DFT results

[DFT (PBEsol)] wurtzite magnesium telluride, Li_Mg, x_Li = 12.5%: lattice parameter a = 4.494 Å, length of lattice vector c = 7.540 Å, average distance from the dopant site to its 4 nearest neighbors = 2.728 Å, lattice volume change on a per-atom basis = -1.438 %
[HSE12s] Ti2Mo2Rh intermetallic [I4/mmm, tetragonal], Nb_Mo, site fraction 1/10: near-Fermi-level density of states (DOS, window half-width ≈ 0.4 eV) = 0.336 states/eV per atom
[DFT (PBEsol)] LaOH [R-3m, rhombohedral], V_La^{0}, 24-atom supercell, elemental reference states: defect formation enthalpy ΔHf = 10.22 eV
[hybrid DFT (HSE06)] cesium barium iridium hydride (CsBaIrH6) [F-43m, cubic], (110) face, film thickness 8.8 Å: geometric slab thickness excluding atomic radii = 7.971 Å, shortest interatomic distance d_min = 1.655 Å
[PBEsol+DMFT] V3Ru2Fe2 intermetallic, thin (0001)-oriented layer, thickness t ≈ 12 Å (ordered-cell indices): maximum PM-phase persistent d-shell moment = 1.195 Bohr magnetons, maximum instantaneous local moment of a d shell = 2.089 Bohr magnetons, mass enhancement m*/m = 1.974
[MACE-MPA-0 (machine-learned potential)] MnPdTe4 [C2/m]: volume per atom = 25.9 Å³/atom
[DFT (PBEsol)] barium strontium chromium oxide (BaSrCrO4) [P21/m, monoclinic], (100) face, film thickness 11.1 Å: EA = 2.50 eV
[HSE06+D3] Sc2S3 [P-3m1], sheet, 2 layers: calculated band gap = 2.81 eV [measured: bulk Sc2S3 (Fddd): band gap 2.8 eV]
[DFT-LDA] RhAl5 intermetallic [I4/mcm, tetragonal], V_Al^{0} (2-fold site), 48-atom simulation cell: near-Fermi-level density of states (DOS, window half-width ≈ 0.4 eV) = 0.371 states/eV per atom
[r2SCAN+D3(BJ)-ATM] LiGaO2 (lithium gallate) [I-42d, tetragonal], (110) face, film thickness 7.9 Å: ionization potential = 6.53 eV
[r2SCAN+rVV10] zinc-blende gallium nitride [F-43m, cubic], W_Ga, site fraction 1/16: substitution energy = 4.50 eV
[optPBE-vdW] RuCo3 intermetallic [P-6m2, hexagonal], (11-20) face, film thickness 7.7 Å: E_vac − EF = 4.65 eV
[AM05] CdZn7S6Se2 [P1, triclinic], V_Zn^{0} (site 5 of 7), 32-atom supercell, elemental reference states (remark: doubtful: it includes the strain energy of another functional's geometry): defect formation enthalpy ΔHf = 3.17 eV
[DFT (r2SCAN)] ε-Fe2N-type ditungsten carbide, Cd_W, site fraction 1/18: near-Fermi-level density of states (DOS, window half-width ≈ 0.4 eV) = 0.460 states/eV per atom
[MACE-MPA-0+D3(BJ) (machine-learned potential)] aluminum tantalum niobium oxide (Al2TaNbO8) [P2, monoclinic]: incompressibility = 196 GPa
[PET-OMat-S (machine-learned potential)] CdZnSiGeAs4 [I-4]: ΘD (elastic) = 290.9 K
[hybrid DFT (HSE06)] calcium iron silicide (CaFe2Si2) [Fmmm, orthorhombic] (remark: doubtful: the cell isn't fully relaxed): magnetic moment = 0.93 μB/atom
[DFT (r2SCAN)] hafnium gallium antimonide (Hf6GaSb2) [P-62m, hexagonal], Bi_Sb, site fraction 1/6: lattice parameter a = 7.523 Å, length of lattice vector c = 3.899 Å, average distance from the dopant site to its 9 nearest neighbors = 3.010 Å, lattice volume change on a per-atom basis = 0.655 %
[PET-OMAD-S (machine-learned potential)] strontium aluminum telluride (Sr2AlTe4) [P21/m, monoclinic]: volume per atom = 32.4 Å³/atom
[LDA (VWN)] Hf2Ni2Au intermetallic [P4/mbm, tetragonal]: near-Fermi-level density of states (DOS, window half-width ≈ 0.2 eV) = 0.566 states/eV per atom
[hybrid DFT (HSE06)] manganese germanide (Mn3Ge) [Pm-3n, cubic] (remark: doubtful): vL (polycrystal) = 4.745 km/s, speed of sound (shear waves, polycrystal) = 2.888 km/s, ΘD (elastic) = 373.5 K
[DFT (r2SCAN)] cesium sodium mercury telluride (CsNaHgTe2) [I-4m2, tetragonal], (100) face, film thickness 9.5 Å: calculated min. direct gap = 0.903 eV
[DFT (r2SCAN)] cadmium mercury zinc telluride (CdHgZn3Te5) [Cm, monoclinic], (010) face, film thickness 4.4 Å: specific surface energy = 0.22 J m-2
[AM05] Ga4NPAs2 [I-42m, tetragonal]: calculated band gap = 0.19 eV